DFT results

hexagonal Sc2MnSi3 [No. 194] was studied in r2SCAN, where its unscreened Drude plasma energy equals 2.78 eV, its lowest bare plasma energy over all polarisations equals 2.62 eV, its lowest plasmon energy equals 18.14 eV, its solar absorptivity of the opaque material equals 46 %, its visible light transmittance of a 10 nm film equals 22 % and its hyperbolic bandwidth equals 0.00 eV.
Within r2SCAN, CaRhGe2 [Immm] is found to have an unscreened Drude plasma energy of 3.25 eV, a lowest bare plasma energy over all polarisations of 2.11 eV, a lowest plasmon energy of 15.71 eV, a plasmonic figure of merit −ε′/ε″ at 633 nm of 0.23, a solar absorptivity of the opaque material of 43 % and a visible light transmittance of a 10 nm film of 34 %.
Within r2SCAN, tetragonal Ti2FeNi [No. 123] is found to have an unscreened Drude plasma energy of 5.26 eV, a lowest plasmon energy of 15.41 eV, a solar absorptivity of the opaque material of 43 %, a visible light transmittance of a 10 nm film of 24 %, a hyperbolic bandwidth of 0.00 eV and an average interband ε₂ between 800 and 2500 nm of 24.
Ca2Rh2Bi [C2/c] was studied in r2SCAN, where its unscreened Drude plasma energy equals 2.43 eV, its lowest bare plasma energy over all polarisations equals 1.77 eV, its lowest plasmon energy equals 11.15 eV, its solar absorptivity of the opaque material equals 47 %, its visible light transmittance of a 10 nm film equals 29 % and its hyperbolic bandwidth equals 0.00 eV.
tetragonal Ti5Tc4Cu [No. 123] was studied in r2SCAN, where its unscreened Drude plasma energy equals 4.85 eV, its lowest bare plasma energy over all polarisations equals 4.41 eV, its lowest plasmon energy equals 11.42 eV, its solar absorptivity of the opaque material equals 41 %, its visible light transmittance of a 10 nm film equals 15 % and its hyperbolic bandwidth equals 0.00 eV.
tetragonal Zn2InGa9 [No. 141] was studied in r2SCAN, where its unscreened Drude plasma energy equals 5.71 eV, its lowest bare plasma energy over all polarisations equals 5.50 eV, its lowest plasmon energy equals 13.19 eV, its plasmonic figure of merit −ε′/ε″ at 633 nm equals 1.5, its solar absorptivity of the opaque material equals 14 % and its visible light transmittance of a 10 nm film equals 9 %.
Within r2SCAN, monoclinic Ca2Ag3Au [No. 8] is found to have an unscreened Drude plasma energy of 5.01 eV, a lowest bare plasma energy over all polarisations of 4.46 eV, a lowest plasmon energy of 8.49 eV, a plasmonic figure of merit −ε′/ε″ at 633 nm of 0.69, a solar absorptivity of the opaque material of 31 % and a visible light transmittance of a 10 nm film of 34 %.
hexagonal NdPdTl [No. 189] was studied in r2SCAN, where its unscreened Drude plasma energy equals 3.37 eV, its lowest bare plasma energy over all polarisations equals 2.83 eV, its lowest plasmon energy equals 11.17 eV, its solar absorptivity of the opaque material equals 44 %, its visible light transmittance of a 10 nm film equals 26 % and its hyperbolic bandwidth equals 0.00 eV.